DFT results

HSE06@PBE predicts that HgGa<sub>2</sub>Te<sub>4</sub> in I-4 has a calculated band-gap energy of 1.3 eV.
GLLB-SC gives NaP<sub>2</sub>BiSe<sub>6</sub> in P2<sub>1</sub> (under biaxial strain of +1% in the (001) plane) a calculated band-gap energy of 2.9 eV.
DFT (PBE) predicts that Pb<sub>3</sub>HgS<sub>2</sub>Se<sub>2</sub> in Cm has a calculated band-gap energy of 0.5 eV.
HSE06@PBE gives Te<sub>2</sub>MoO<sub>9</sub> in P-3m1 (under 3 GPa pressure) a calculated band-gap energy of 2.2 eV.
HSE06@PBE gives PbSrHfZrO<sub>6</sub> in F-43m (at the lattice parameters of BaSrHfZrO<sub>6</sub>) a calculated band-gap energy of 4.5 eV.
DFT (PBE) gives SnGeHf2O8 in Cmm2 (at 2 GPa) a calculated band-gap energy of 2.4 eV.
revPBE gives D022 NbAl<sub>3</sub> (+3.6% [001] uniaxial strain) a calculated band-gap energy of 0.0 eV. Measurements on unstrained NbAl3 (phase not stated) find a band gap of 0 eV (metallic, no gap).
GW (G0W0@PBE) predicts that SnTiS<sub>4</sub> in P3m1 has a calculated band-gap energy of 1.4 eV.